compound  space group  system  method  remark  result
ZrTaV10  C2/m  -  optB88-vdW  -  density of states within about 0.4 eV of the Fermi level 1.632 states/eV per atom
ScMnRh2  P4/mmm  -  HSE12s  -  density of states within about 0.4 eV of the Fermi level 0.285 states/eV per atom; spin polarisation near the Fermi level -26.79 %; largest spin moment on one atom 4.439 μB
La6Sb2Bi3As  C2  -  DFT-PBEsol  -  density of states within about 0.4 eV of the Fermi level 0.222 states/eV per atom; highest zone-centre vibration of the computed cell 143.0 cm⁻¹; energy of mixing from La3SbAs2 and La3SbBi2 in the Immm structure 8.818 meV/atom
Hf4Ta4Se3S  I4mm  -  r2SCAN+D3(BJ)  -  density of states within about 0.4 eV of the Fermi level 0.484 states/eV per atom
MgIn5O8  F-43m  -  HISS  -  density of states within about 0.4 eV of the Fermi level 0.071 states/eV per atom
Ta2V  P4/nmm  -  DFT-PBEsol  -  density of states within about 0.4 eV of the Fermi level 1.392 states/eV per atom
Sc2NbSiO7  Cm  constrained to the Sc2NbVO7 lattice  hybrid DFT (HSE06)  doubtful: a missing or small moment may come from starting with too little spin, or none  density of states within about 0.4 eV of the Fermi level 0.214 states/eV per atom
NiPtAs4  P2_1/c  -  DFT (r2SCAN)  -  density of states within about 0.4 eV of the Fermi level 0.171 states/eV per atom; energy of mixing from PtAs2 and NiAs2 in the Pa-3 structure 14.59 meV/atom
NbAuAl  Cmcm  -  BEEF-vdW  -  density of states within about 0.4 eV of the Fermi level 0.775 states/eV per atom
HfZrB4  Pmmm  (1,1) superlattice  DFT (r2SCAN)  -  density of states within about 0.4 eV of the Fermi level 0.094 states/eV per atom; Drude plasma energy (mean over directions) 4.680 eV; resistivity times mean free path, ρλ (mean over directions) 22.17 10⁻¹⁶ Ω m²
ZrTaSe4  C2/m  -  DFT (r2SCAN)  -  density of states within about 0.4 eV of the Fermi level 0.360 states/eV per atom
TaAu4  C2/m  -  vdW-DF-C09  -  density of states within about 0.4 eV of the Fermi level 0.649 states/eV per atom
Rh5Pb  P2/m  -  DFT-PBEsol  doubtful: it relaxed to a cell whose proportions differ from the given one's by over 8%  density of states within about 0.4 eV of the Fermi level 1.283 states/eV per atom; highest zone-centre vibration of the computed cell 225.3 cm⁻¹
CsKBiF6  P3m1  -  DFT (r2SCAN)  doubtful: the average over energy may be far from the value at the Fermi level itself, and can even change the other way  density of states within about 0.4 eV of the Fermi level 0.293 states/eV per atom
CoSn2  Fm-3m  -  hybrid DFT (HSE06)  -  density of states within about 0.4 eV of the Fermi level 0.381 states/eV per atom
rock-salt TiN  Fm-3m  -  TASK  -  density of states within about 0.4 eV of the Fermi level 0.396 states/eV per atom